r²SCAN+rVV10 gives strontium incorporated on the rubidium sublattice in monoclinic Cr2GaRbO8 in C2/m (site fraction 1/4) a total spin magnetic moment of the cell of 1 μ_B and a highest spin magnetic moment among all atomic sites of 0.330 μ_B.